Simulation summary

With PBE, we obtain for PtNiSi2 (platinum nickel silicide) (P4mm, no. 99) (remark: doubtful: it includes the strain energy of another functional's geometry) a formation enthalpy of -0.43 eV atom⁻¹. With PBE+D3(BJ), we obtain for Ge3Si3N8 (R-3m) (remark: doubtful: it includes the strain energy of another functional's geometry) a formation enthalpy of -0.61 eV atom⁻¹. Calculations on a free-standing 2D crystal of TiMoS4 (titanium molybdenum sulfide) (Cm, no. 8) (1 ML) with PET-MAD-S 1.6 (machine-learned potential) (remark: doubtful: it includes the strain energy of another functional's geometry) yield a formation enthalpy of -1.12 eV atom⁻¹. Calculations on delta-TaNi3 with PBEsol (remark: doubtful: it includes the strain energy of another functional's geometry) yield a formation enthalpy of -0.36 eV atom⁻¹. With PET-OMat-S (machine-learned potential), we obtain for the Fe-Pt-Pd-Ni compound FePtPdNi (Pmmm, no. 47) a formation enthalpy of -0.15 eV atom⁻¹. Calculations on Bi2Sb2SeTe5 (Cm) with LDA yield a formation enthalpy of -0.20 eV atom⁻¹. With PBE, we obtain for InGa2AlAs4 (indium gallium aluminum arsenide) (Cm, no. 8) a formation enthalpy of -0.34 eV atom⁻¹. With PET-OMAD-S (machine-learned potential), we obtain for PdGe (P213) a formation enthalpy of -0.42 eV atom⁻¹.